We ran PET-OMAD-S (machine-learned potential) on PbHgSTe in P4/mmm, No. 123 and found that its lowest optical phonon at the zone centre (negative if imaginary) is -66.73 cm⁻¹. When AlPO4 in I-4, No. 82 (+2.4% [110] uniaxial strain) is calculated with AM05, the lowest optical phonon at the zone centre (negative if imaginary) is 130.2 cm⁻¹. We ran r2SCAN+D4 on β-InSe ((0001) biaxial strain, ε = +1.6%) and found that its lowest optical phonon at the zone centre (negative if imaginary) is 16.50 cm⁻¹. When HfGeO4 in P-4m2, No. 115 (using the HfTiO4 cell parameters) is calculated with GGA-PBEsol, the lowest optical phonon at the zone centre (negative if imaginary) is -137.0 cm⁻¹. When wurtzite GaN in P63mc (+1.5% uniaxial strain along [11-20], other dimensions held) is calculated with Tersoff (force field), the lowest optical phonon at the zone centre (negative if imaginary) is 152.8 cm⁻¹. We ran CHGNet 0.3.0 (machine-learned potential) on NaFeHf2O6 in Amm2 (remark: not the ground state) and found that its lowest optical phonon at the zone centre (negative if imaginary) is 81.00 cm⁻¹. When monoclinic NiP2 ((100) biaxial strain, ε = +0.8%) is calculated with LDA, the lowest optical phonon at the zone centre (negative if imaginary) is 91.90 cm⁻¹. We ran PET-MAD-S 1.6+D3(BJ) (machine-learned potential) on ordered Ga0.75Al0.25As0.25Sb0.75 in R3m, No. 160 and found that its lowest optical phonon at the zone centre (negative if imaginary) is 40.27 cm⁻¹. We ran GGA-PBEsol on HfWN2 in P-6m2 and found that its lowest optical phonon at the zone centre (negative if imaginary) is 98.84 cm⁻¹. When ZrPdSi2 in Pmc21, No. 26 is calculated with PET-OMat-S (machine-learned potential), the lowest optical phonon at the zone centre (negative if imaginary) is 70.29 cm⁻¹. When ordered In0.75Ga0.25Se in P3m1, No. 156 is calculated with MACE-MPA-0+D3(BJ) (machine-learned potential), the lowest optical phonon at the zone centre (negative if imaginary) is 18.73 cm⁻¹. When ordered AlAs0.5Sb0.5 in R3m, No. 160 (-4.5% [0001] uniaxial strain) is calculated with GGA-PBE, the lowest optical phonon at the zone centre (negative if imaginary) is 55.55 cm⁻¹. When Ag3Zn in Pm-3m, No. 221 is calculated with rev-vdW-DF2, the lowest optical phonon at the zone centre (negative if imaginary) is 79.62 cm⁻¹. When NbSnSi4Ge6 in C222 is calculated with SevenNet-l3i5 (machine-learned potential), the lowest optical phonon at the zone centre (negative if imaginary) is 41.18 cm⁻¹. When CdHgTe2 in P-4m2 (-1% biaxial strain in the (100) plane) is calculated with Stillinger-Weber (force field), the lowest optical phonon at the zone centre (negative if imaginary) is 63.34 cm⁻¹. When RuPt2Te6 in C2/m, No. 12 is calculated with PET-OMAD-S (machine-learned potential), the lowest optical phonon at the zone centre (negative if imaginary) is 48.16 cm⁻¹. When a two-dimensional structure of MoSe2 (uniaxially strained by +0.5% along a shortest lattice vector) is calculated with Stillinger-Weber (force field), the lowest optical phonon at the zone centre (negative if imaginary) is 166.6 cm⁻¹. We ran PET-OMat-S (machine-learned potential) on Pr2SnAu2 in P4/mbm, No. 127 and found that its lowest optical phonon at the zone centre (negative if imaginary) is 41.44 cm⁻¹. We ran PET-OMAD-S (machine-learned potential) on Ga5Sb4Bi in I-4m2, No. 119 (using the In5Sb4Bi cell parameters) and found that its lowest optical phonon at the zone centre (negative if imaginary) is 37.61 cm⁻¹. When SnAl2 in Pnnm is calculated with PET-OMAD-S (machine-learned potential) (remark: doubtful: it relaxed to a cell whose proportions differ from the given one's by over 8%), the lowest optical phonon at the zone centre (negative if imaginary) is -36.94 cm⁻¹. We ran PET-OMat-S (machine-learned potential) on MnTa2NbO8 in Imm2, No. 44 (remark: not the ground state) and found that its lowest optical phonon at the zone centre (negative if imaginary) is 89.92 cm⁻¹. We ran MACE-MPA-0 (machine-learned potential) on HfZrTiN3 in P3m1, No. 156 and found that its lowest optical phonon at the zone centre (negative if imaginary) is 102.0 cm⁻¹. When HfZrMoN3 in Imm2, No. 44 is calculated with MACE-MPA-0 (machine-learned potential), the lowest optical phonon at the zone centre (negative if imaginary) is 71.18 cm⁻¹. We ran CHGNet 0.3.0 (machine-learned potential) on wurtzite GaAs in P63mc, No. 186 and found that its lowest optical phonon at the zone centre (negative if imaginary) is 23.89 cm⁻¹. We ran GFN1-xTB (tight binding) on ordered Sn0.25Si0.75 in P-4m2, No. 115 ((001) biaxial strain, ε = +3%) and found that its lowest optical phonon at the zone centre (negative if imaginary) is 78.46 cm⁻¹. When TiW in Cmmm, No. 65 (+1.2% [001] uniaxial strain) is calculated with GGA-PBE, the lowest optical phonon at the zone centre (negative if imaginary) is 142.6 cm⁻¹. When FeSb3 skutterudite is calculated with PET-OMat-S (machine-learned potential), the lowest optical phonon at the zone centre (negative if imaginary) is 67.66 cm⁻¹. When hcp Ru in P63/mmc, No. 194 ((0001) biaxial strain, ε = -0.5%) is calculated with optB88-vdW, the lowest optical phonon at the zone centre (negative if imaginary) is 186.3 cm⁻¹. We ran GGA-PBEsol on Ti2CN in P4/mmm, No. 123 and found that its lowest optical phonon at the zone centre (negative if imaginary) is 296.9 cm⁻¹. When GdPd2P2 in I4/mmm, No. 139 (using the CaPd2P2 cell parameters) is calculated with PET-OMat-S (machine-learned potential), the lowest optical phonon at the zone centre (negative if imaginary) is 66.31 cm⁻¹. We ran GGA-PBEsol on Ga3AlN3Sb in P3m1 and found that its lowest optical phonon at the zone centre (negative if imaginary) is 28.13 cm⁻¹. When LaIrSi3 in I4mm, No. 107 is calculated with PET-OMat-S (machine-learned potential), the lowest optical phonon at the zone centre (negative if imaginary) is 111.6 cm⁻¹.